Simulation summary

When YScTi2V2Ir4 (C222) is calculated with DFT-PBEsol (remark: doubtful: it relaxed to a cell whose proportions differ from the given one's by over 8%), the D(E) averaged from about 0.4 eV below to about 0.4 eV above EF is 0.786 states/eV per atom, the GH is 47.16 GPa, the VRH-averaged elastic modulus E is 129.8 GPa, the highest Γ-point phonon frequency of the simulation cell is 355.5 1/cm, the ΔH_mix relative to YTiVIr₂ (I4̄m2) and ScTiVIr₂ (I4̄m2) is 2.678 meV/atom and the ν (Hill average) is 0.376.
We ran DFT-r2SCAN on Bi substituting for Si (site 1 of 2) in B3Si (Imma) (1 in 16) and found that its substitution energy E_sub is 2.86 eV.
We ran DFT-HSE06 on ZrTa2 (Fd-3m) and found that its D(E) averaged from about 0.4 eV below to about 0.4 eV above EF is 1.735 states/eV per atom.
We ran MACE-MPA-0 (machine-learned potential) on Rh₂AgSi (P4/mmm) and found that its elastic stiffness coefficient c44 is 58.86 GPa, its ν (Hill average) is 0.329, its longitudinal sound velocity vl (polycrystalline) is 4.804 km s⁻¹, its transverse wave speed cT in a polycrystalline solid is 2.426 km s⁻¹ and its Debye characteristic temperature from elastic data is 332.0 K.
We ran DFT-r2SCAN on a (100)-oriented V₄Ru₄Ir₅ surface (I4/m) (14.5 Å thick film) and found that its electron work function is 4.62 eV.
When the neutral V_Si defect (next to 2 Ge, 3 Mo, 3 Si and 2 Ta) in Ta₂MoGe₂Si₄ (C2) (supercell size: 27 atoms) is calculated with HSE12s, the D(E) averaged from about 0.4 eV below to about 0.4 eV above EF is 0.267 states/eV per atom.
When the (101) surface of Mg4NiCu (P4/mcc) (8.0 Å film) is calculated with DFT (LDA), the D(E) averaged from about 0.2 eV below to about 0.2 eV above EF is 0.435 states/eV per atom.
We ran DFT-PBEsol on the neutral Sᵢ defect in HfGaS (P4/nmm) (supercell size: 48 atoms) and found that its D(E) averaged from about 0.4 eV below to about 0.4 eV above EF is 0.269 states/eV per atom.